Computed values

clean Cu(111), C atom (bonded to H, C and S; one of 2 alike) of intact adsorbed thiophene, coverage 1.14 per nm²
functional: RPBE ΔSCF on r2SCAN+rVV10 geometries
remark: its lab check passed, but had no case like this
core-level C 1s binding energy (from the Fermi level, calibrated to one measured line): 284.73 eV